We ran r²SCAN+U on Fe2VF6 (C2/m) and found that its density ρ is 4.22 g cm⁻³.
We ran r²SCAN+rVV10 on Cl1 I1 O1 Pb2 (Cmme) and found that its density ρ is 7.32 g cm⁻³, its formation energy ΔEcp relative to the most competing phases is 4 meV/atom and its cohesion energy is 3.57 eV per atom.
We ran r²SCAN on LaYAu2Ge2 (P-6m2) and found that its density ρ is 9.47 g cm⁻³, its formation energy ΔEcp relative to the most competing phases is 6 meV/atom, its cohesion energy is 4.72 eV per atom and its density of states at the Fermi level is 0.45 per eV per atom.
We ran r²SCAN on TiRu2Os3Al4 (R-3m) and found that its density ρ is 11.30 g cm⁻³, its formation energy ΔEcp relative to the most competing phases is 21 meV/atom, its cohesion energy is 6.23 eV per atom and its density of states at the Fermi level is 0.74 per eV per atom.
When La1 Pt1 Sb1 (P63mc) is calculated with r²SCAN+rVV10, the density ρ is 10.05 g cm⁻³, the formation energy ΔEcp relative to the most competing phases is -94 meV/atom, the cohesion energy is 5.71 eV per atom and the density of states at the Fermi level is 0.20 per eV per atom.
We ran LDA on C2 Hg1 N2 Pd1 (I4/mmm) and found that its density ρ is 6.54 g cm⁻³ and its density of states at the Fermi level is 0.07 per eV per atom.
We ran r²SCAN+rVV10 on Eu2SeF2 (P-3m1) and found that its density ρ is 6.72 g cm⁻³, its formation energy ΔEcp relative to the most competing phases is 33 meV/atom and its cohesion energy is 5.24 eV per atom.
When B1 K1 S6 Si2 (P1) is calculated with r²SCAN, the density ρ is 1.82 g cm⁻³, the formation energy ΔEcp relative to the most competing phases is 56 meV/atom and the cohesion energy is 4.22 eV per atom.
When F5 Fe1 Ni1 (P-1) is calculated with r²SCAN, the density ρ is 4.37 g cm⁻³, the formation energy ΔEcp relative to the most competing phases is 34 meV/atom and the cohesion energy is 4.39 eV per atom.
We ran r²SCAN on YSnGe (Cmcm) and found that its density ρ is 6.50 g cm⁻³, its formation energy ΔEcp relative to the most competing phases is -12 meV/atom, its cohesion energy is 4.43 eV per atom and its density of states at the Fermi level is 0.40 per eV per atom.
When Nb1 Se4 Tl3 (I-43m) is calculated with GGA-PBE, the density ρ is 6.52 g cm⁻³, the formation energy ΔEcp relative to the most competing phases is -51 meV/atom and the cohesion energy is 3.54 eV per atom.
We ran r²SCAN on B6 Li1 Ni6 Re6 (R-3m) (ISPIN = 1) and found that its density ρ is 11.48 g cm⁻³, its cohesion energy is 5.92 eV per atom and its density of states at the Fermi level is 0.534 per eV per atom.
When B2 C1 Y1 (Pbam) is calculated with r²SCAN+rVV10, the density ρ is 4.75 g cm⁻³, the formation energy ΔEcp relative to the most competing phases is -13 meV/atom, the cohesion energy is 6.80 eV per atom and the density of states at the Fermi level is 0.20 per eV per atom.
We ran r²SCAN+rVV10 on KH3PO4F (P63) and found that its density ρ is 2.45 g cm⁻³, its formation energy ΔEcp relative to the most competing phases is 47 meV/atom and its cohesion energy is 4.29 eV per atom.
We ran r²SCAN on CsCl-type YTl (Pm-3m) (no spin) and found that its density ρ is 9.01 g cm⁻³, its cohesion energy is 3.56 eV per atom and its density of states at the Fermi level is 0.69 per eV per atom.
When potassium tetrafluoroaurate (I4/mcm) is calculated with r²SCAN, the density ρ is 5.07 g cm⁻³, the formation energy ΔEcp relative to the most competing phases is -123 meV/atom and the cohesion energy is 3.26 eV per atom. Measurements on it find a density of 5.07 g/cm³ (KBrF4 type, powder, X-ray density).
We ran optB86b-vdW on SbCl5·H2O (P1) and found that its density ρ is 2.63 g cm⁻³.
We ran r²SCAN on As2 Na2 Si1 (Ibam) and found that its density ρ is 3.11 g cm⁻³ and its cohesion energy is 2.99 eV per atom.
We ran r²SCAN+U on Na2Ni2MnCl8 (C2/m) and found that its density ρ is 2.84 g cm⁻³ and its formation energy ΔEcp relative to the most competing phases is 20 meV/atom.
We ran r²SCAN on Ag3 Na1 S2 (R-3m) and found that its density ρ is 5.35 g cm⁻³, its formation energy ΔEcp relative to the most competing phases is 10 meV/atom and its cohesion energy is 3.05 eV per atom.
We ran r²SCAN on Sn1 Ti1 V1 (Pnma) and found that its density ρ is 6.86 g cm⁻³, its cohesion energy is 4.39 eV per atom and its density of states at the Fermi level is 0.729 per eV per atom.
We ran r²SCAN on yttrium orthoferrite (R3c) and found that its density ρ is 5.51 g cm⁻³ and its cohesion energy is 6.23 eV per atom. Measurements on YFeO3 (perovskite, Pnma) find a density of 5.667 g/cm³ (from unit-cell volume).
We ran r²SCAN+rVV10 on RbAlF4 (P-62m) and found that its density ρ is 3.67 g cm⁻³, its formation energy ΔEcp relative to the most competing phases is 14 meV/atom and its cohesion energy is 5.04 eV per atom.
When Al1 K1 Mg1 O6 W1 (P312) is calculated with r²SCAN+rVV10, the density ρ is 4.35 g cm⁻³ and the cohesion energy is 5.83 eV per atom.